When the V_Rh–Ar complex in rhodium silicide (RhSi) [Pnma] (Ar coordinated by 3 Rh and 5 Si, host Si displaced from the lattice sites) is calculated with r2SCAN+rVV10 on rescaled r2SCAN geometries (remark: not checked against measurements; the small cell strains the interstitial, raising its energy), the binding energy of interstitial Ar to the vacancy (positive if they attract, without zero-point energy) is 3.75 eV and the binding energy of interstitial Ar to the vacancy (positive if they attract, with zero-point energy from r2SCAN) is 3.76 eV.